Task: estimate the r²SCAN+rVV10 result for the (001) surface of ZrSeS2 in P21/m.
Answer: ionization energy 5.61 eV

Task: estimate the DFT-r2SCAN result for a (1 1 1) slab of D022 VAl3 in I4/mmm, #139.
Answer: surface energy 1.95 J/m²

Q: What does DFT-r2SCAN give for ErAl2Si2 in P-3m1 (remark: 4f levels left out)?
A: The calculated band gap is 0.00 eV.

Task: estimate the r²SCAN+rVV10 result for ScZr2Sb in Cmcm.
Answer: elongation of the equilibrium shape 1.01, flatness of the equilibrium shape 1.359, share of the equilibrium shape on its main form of face 40 %, mean surface energy of the equilibrium shape 1.43 J/m², formation energy of a 5 nm particle -0.370 eV per atom and sphericity of the equilibrium shape 0.91

Task: estimate the r²SCAN+rVV10 result for HgGa4As4Se in R3m, #160.
Answer: bulk modulus 70 GPa

Q: What does DFT-r2SCAN give for hexagonal FeInO3?
A: The shear modulus is 74 GPa and the Young's modulus is 196 GPa.

Q: What does r²SCAN+U give for trirutile Ta2VO6?
A: The calculated band gap is 0.85 eV.

Q: What does DFT-r2SCAN give for Co4Ir in I4/m, #87?
A: The formation energy is 0.02 eV per atom.

Task: estimate the DFT-r2SCAN result for a (0 0 1) slab of Ca3WO6 in P2_1/c, #14 (remark: from the mean of two faces 1.0 eV apart; about 0.8 eV more on a face of like energy).
Answer: semilocal electron affinity 2.17 eV and semilocal ionisation energy 5.81 eV

Q: What does DFT-HSE06 give for post-perovskite CaPtO3?
A: The calculated least direct gap is 3.23 eV and the calculated band gap with spin-orbit coupling is 3.17 eV.

Task: estimate the DFT-r2SCAN result for a (1 0 3) slab of La3Cu4Ge4 in Immm, #71.
Answer: work function 3.07 eV

Task: estimate the DFT-r2SCAN result for a (11-21) slab of Cu2AgSn in P6_3/mmc, #194.
Answer: surface energy 0.98 J/m²